Calculated properties

Ba3Bi2ZnO9 [P-3m1]
functional: r²SCAN
ħω_p: 1.06 eV
RMS Fermi velocity: 2.44 ×10⁵ m/s
ρλ: 162 ×10⁻¹⁶ Ω m²
minimum plasma energy ħω_p: 1.01 eV
Drude plasma energy (maximum over directions): 1.08 eV
figure of merit ρλ along the optimal transport axis: 147 ×10⁻¹⁶ Ω m²

ScVC2 [P63/mmc]
functional: r²SCAN
ħω_p: 4.52 eV
RMS Fermi velocity: 4.98 ×10⁵ m/s
ρλ: 12.6 ×10⁻¹⁶ Ω m²
minimum plasma energy ħω_p: 3.68 eV
Drude plasma energy (maximum over directions): 4.88 eV
figure of merit ρλ along the optimal transport axis: 10.5 ×10⁻¹⁶ Ω m²

Ti2Ni2CuAl5 [P4/mbm]
functional: r²SCAN
ħω_p: 2.67 eV
RMS Fermi velocity: 3.47 ×10⁵ m/s
ρλ: 25.3 ×10⁻¹⁶ Ω m²
minimum plasma energy ħω_p: 2.62 eV
Drude plasma energy (maximum over directions): 2.76 eV
figure of merit ρλ along the optimal transport axis: 24.6 ×10⁻¹⁶ Ω m²

La2Ni3AgAs4 [P-4m2]
functional: r²SCAN
ħω_p: 3.13 eV
RMS Fermi velocity: 4.17 ×10⁵ m/s
ρλ: 22.7 ×10⁻¹⁶ Ω m²
minimum plasma energy ħω_p: 2.63 eV
Drude plasma energy (maximum over directions): 3.35 eV
figure of merit ρλ along the optimal transport axis: 19.3 ×10⁻¹⁶ Ω m²

Y3Mg2Au3Cd [Amm2]
functional: r²SCAN
ħω_p: 3.91 eV
RMS Fermi velocity: 4.49 ×10⁵ m/s
ρλ: 16.1 ×10⁻¹⁶ Ω m²
minimum plasma energy ħω_p: 3.24 eV
Drude plasma energy (maximum over directions): 4.87 eV
figure of merit ρλ along the optimal transport axis: 9.47 ×10⁻¹⁶ Ω m²

Ba2Pd4InBi3 [P-4m2]
functional: r²SCAN+rVV10
ħω_p: 3.95 eV
RMS Fermi velocity: 5.23 ×10⁵ m/s
ρλ: 17.4 ×10⁻¹⁶ Ω m²
minimum plasma energy ħω_p: 2.40 eV
Drude plasma energy (maximum over directions): 4.53 eV
figure of merit ρλ along the optimal transport axis: 13.4 ×10⁻¹⁶ Ω m²

MoRu6Ga5 [Immm]
functional: r²SCAN
ħω_p: 3.64 eV
RMS Fermi velocity: 4.98 ×10⁵ m/s
ρλ: 19.5 ×10⁻¹⁶ Ω m²
minimum plasma energy ħω_p: 2.73 eV
Drude plasma energy (maximum over directions): 4.33 eV
figure of merit ρλ along the optimal transport axis: 13.6 ×10⁻¹⁶ Ω m²

MgHfZr2N4 [P2/m]
functional: r²SCAN
ħω_p: 5.67 eV
RMS Fermi velocity: 7.98 ×10⁵ m/s
ρλ: 12.8 ×10⁻¹⁶ Ω m²
minimum plasma energy ħω_p: 5.12 eV
Drude plasma energy (maximum over directions): 5.99 eV
figure of merit ρλ along the optimal transport axis: 11.8 ×10⁻¹⁶ Ω m²